Simulation summary

* Ba4Si2SeS7 (P1, no. 1): HSE ⟨dNN⟩ for S 2.120 Å
* K2SrZn2SeS3 (Cm): HSE ⟨dNN⟩ for S 2.332 Å, ⟨dNN⟩ for Se 2.547 Å
* Tl2CS3 (C2/c, no. 15): r²SCAN ⟨dNN⟩ for S 1.714 Å
* BaTa2Se5S (Cm): HSE ⟨dNN⟩ for S 2.530 Å, ⟨dNN⟩ for Se 2.424 Å